| formula | space group | case | theory | remark | result | expt. |
|---|---|---|---|---|---|---|
| trigonal ScCu2InO4 | P-3m1, #164 | - | HSE06 hybrid DFT | - | calculated band gap 2.1 eV | - |
| LaSc2AlN4 | P2/m | on the lattice of YSc2AlN4 | PET-OMAD-S (machine-learned potential) | - | shear modulus (Hill average) 79.53 GPa; Young's modulus (Hill average) 212.4 GPa; Poisson's ratio (Hill average) 0.335; longitudinal speed of sound in a polycrystal 7.505 km/s; transverse speed of sound in a polycrystal 3.737 km/s; elastic Debye temperature 555.2 K | - |
| monoclinic Sc3InN4 | C2/m, #12 | C2/m configuration, 42% heteroatomic pairs | r2SCAN meta-GGA | - | formation energy -1.6 eV per atom | - |
| trigonal FePt2 | P-3m1, #164 | - | GGA-PBE | - | net magnetic moment 1.2 μB per atom | - |
| trigonal W2Mo2S7Te | P3m1, #156 | biaxially strained by +2.25% in the (0001) plane | PBE+D3(BJ) | - | volume 19 Å³ per atom | - |
| gamma-In2Se3 | P61 | - | GGA-PBE | doubtful: it includes the strain energy of another functional's geometry | formation energy -0.5 eV per atom | In2Se3 (hexagonal): formation enthalpy = -326 kJ/mol |
| CdSnS3 | R3m | -1.5% uniaxial strain along [1-100] | DFT-LDA | - | density of states within about 0.2 eV of the Fermi level 0.260 states/eV per atom; energy relative to the unstrained cell 1.148 meV/atom; uniaxial stress, positive in tension -1.091 GPa | - |
| tetragonal CsPbBr2Cl | P4/mmm, #123 | biaxially strained by +1.6% in the (100) plane | GGA-PBEsol | - | mean electron effective mass 0.21 electron masses | - |